Simulation summary

GaN, (Al_Ga + B_Ga) complex, charge +1, Cs symmetry, local vibrational mode: the 8th highest of 10 found about its light atoms, in a phonon gap / r2SCAN (remark: further local modes may be missing) / normalized kinetic energy distribution (KED) weight in the mode for a neighboring N atom 1.54 Å away from the defect's B: 0.24 / proportion of the vibrational mode's kinetic energy localised on the boron of the defect: 0.19 / fractional contribution to the mode's kinetic energy from the larger contributor of 2 nitrogen atoms 1.53 Å from the defect's boron: 0.19 / proportion of the vibrational mode's kinetic energy carried by an N neighbour 1.53 Å away from the B of the defect (lesser share of 2 such neighbours): 0.17
InP, (P_In + S_P) complex, charge +1, C3v symmetry, local vibrational mode: the 2nd highest of 6 found about its light atoms / r2SCAN (remark: further local modes may be missing) / proportion of the vibrational mode's kinetic energy localised on the phosphorus of the defect: 0.27 / fraction of the mode's kinetic energy on one P atom 2.27 Å from the defect P (largest among 3 such atoms): 0.21 / fraction of the mode's kinetic energy on one P atom 2.27 Å from the defect P (2nd largest among 3 such atoms): 0.20 / proportion of the mode's vibrational kinetic energy localized on one P neighbor 2.27 Å from the P of the defect (3rd highest of 3 such neighbors): 0.20 / angle of the mode eigenvector to a ⟨111⟩ axis at the defect's phosphorus atom: 1 °